Calculated properties

1. orthorhombic Ga3AlN4 (Fmm2, No. 42), neutral N monovacancy (site 1 of 4), 32-atom cell: r2SCAN+D3(BJ) total spin magnetic moment of the cell 1 μB, maximum site-projected spin moment 0.097 μB
2. WZ indium arsenide, Na-on-In substitution, 1 in 18: HSE12 (remark: doubtful) total spin magnetic moment of the cell 2 μB
3. monoclinic arsenic selenide (C2/m, No. 12), Nb-on-As substitution (3-fold site), 1 in 12: DFT (LDA) (remark: doubtful) total spin magnetic moment of the cell 0.498 μB, maximum site-projected spin moment 0.354 μB
4. orthorhombic Na3AlAs2 (Ibam, No. 72), Sn-on-As substitution, 1 in 16: DFT-r2SCAN total spin magnetic moment of the cell 1 μB, maximum site-projected spin moment 0.246 μB
5. cubic CsB3H3 (Fm-3m, No. 225), neutral Cs self-interstitial, 28-atom cell: MGGAC (remark: doubtful: the moment doesn't fit the electron count, so bands are partly filled on this k-mesh) total spin magnetic moment of the cell 0.560 μB, maximum site-projected spin moment 0.030 μB
6. trigonal CsScHgF6 (P312, No. 149), neutral Cs self-interstitial, 27-atom cell: DFT-PBEsol total spin magnetic moment of the cell 1 μB, maximum site-projected spin moment 0.191 μB
7. La2ZnPtO6 (C2/m), Ga substituting for Zn, 1 in 4: DFT-PBEsol (remark: doubtful: the moment doesn't fit the electron count, so bands are partly filled on this k-mesh) total spin magnetic moment of the cell 0.549 μB, maximum site-projected spin moment 0.125 μB
8. CaGa4O7 (C2/c), C substituting for O (site 1 of 4), 1 in 14: r2SCAN+D3(BJ)-ATM total spin magnetic moment of the cell 2 μB, maximum site-projected spin moment 1.086 μB
9. rhombohedral YCuF6 (R-3, No. 148), neutral interstitial O atom, 32-atom cell: PBEsol+U total spin magnetic moment of the cell 8 μB, maximum site-projected spin moment 1.147 μB
10. La2MoO5 (I4/m), Fe substituting for Mo, 1 in 4: DFT-r2SCAN total spin magnetic moment of the cell 2.001 μB, maximum site-projected spin moment 1.537 μB
11. hexagonal SrTa4O11 (P6_322, No. 182), Na-on-Ta substitution (site 1 of 2), 1 in 8: r2SCAN+D3(BJ) total spin magnetic moment of the cell 4 μB, maximum site-projected spin moment 0.502 μB
12. GaAl7N8 (Amm2), neutral Al vacancy (site 3 of 5), 48-atom cell: DFT-PBEsol (remark: doubtful) total spin magnetic moment of the cell 0.398 μB, maximum site-projected spin moment 0.042 μB
13. MgCd2Zn3Te6 (Pmm2), neutral Zn vacancy (site 3 of 3), 24-atom cell: DFT-r2SCAN (remark: doubtful) total spin magnetic moment of the cell 0.296 μB, maximum site-projected spin moment 0.079 μB
14. K2NiF4-type Ba2ZrO4, Ge-on-O substitution (next to 1 Zr), 1 in 20: DFT (LDA) total spin magnetic moment of the cell 2 μB, maximum site-projected spin moment 0.615 μB
15. rhombohedral NaAg2SbBr6 (R3, No. 146), neutral Ag self-interstitial, 30-atom cell: PBEsol+D3(BJ) (remark: doubtful: the moment doesn't fit the electron count, so bands are partly filled on this k-mesh) total spin magnetic moment of the cell 0.786 μB, maximum site-projected spin moment 0.211 μB
16. rhombohedral gallium(II) sulfide (R-3m, No. 166), Te-on-Ga substitution, 1 in 14: r2SCAN+rVV10 total spin magnetic moment of the cell 1 μB, maximum site-projected spin moment 0.308 μB
17. In4Al2P5As (Pmm2), Ti substituting for Al (site 1 of 2), 1 in 4: DFT-PBEsol (remark: doubtful) total spin magnetic moment of the cell 0.969 μB
18. monoclinic GaAl5N5P (Cm, No. 8), neutral N monovacancy (site 4 of 5), 36-atom cell: SOGGA total spin magnetic moment of the cell 0.971 μB, maximum site-projected spin moment 0.048 μB
19. monoclinic tungsten(VI) oxide (P2_1/c, No. 14), Pd-on-W substitution (site 1 of 2), 1 in 8: DFT (LDA) (remark: doubtful: the moment doesn't fit the electron count, so bands are partly filled on this k-mesh) total spin magnetic moment of the cell 1.333 μB, maximum site-projected spin moment 0.129 μB
20. Al6C3N2 (R-3m), W substituting for Al (next to 1 N), 1 in 24: DFT (LDA) (remark: doubtful) total spin magnetic moment of the cell 0.203 μB, maximum site-projected spin moment 0.037 μB
21. hexagonal Bi2Si3O9 (P6_3/m, No. 176), Mn-on-Si substitution, 1 in 6: WC total spin magnetic moment of the cell 3 μB, maximum site-projected spin moment 2.572 μB
22. orthorhombic lead(II,IV) oxide (Pbam, No. 55), Nb-on-Pb substitution (site 1 of 2), 1 in 12: OFR2 (remark: doubtful) total spin magnetic moment of the cell 0.500 μB, maximum site-projected spin moment 0.111 μB
23. Ti2BrI5 (Amm2), Cl substituting for I (site 3 of 3), 1 in 20: DFT (LDA) total spin magnetic moment of the cell 4 μB, maximum site-projected spin moment 0.550 μB
24. orthorhombic KSrNb2O6F (Immm, No. 71), Ti-on-Nb substitution, 1 in 8: DFT-r2SCAN (remark: doubtful) total spin magnetic moment of the cell 0.333 μB, maximum site-projected spin moment 0.039 μB